Computed values

Task: estimate the HSE06 on r²SCAN geometries result for a Ga atom (bonded to 4 O; 2.75 Å from the defect) at an O vacancy holding one H (charge +1; as H on metal; the missing O was bonded to 1 In, 1 Ga and 1 Zn; nearest metals Zn at 2.0 Å, Ga at 2.0 Å, In at 2.5 Å, Ga at 2.7 Å and Ga at 3.1 Å) in amorphous InGaZnO4 (remark: such values missed their lab check; a learned potential made the glass).
Answer: ⁷¹Ga NMR quadrupolar coupling parameter C_Q -18.0 MHz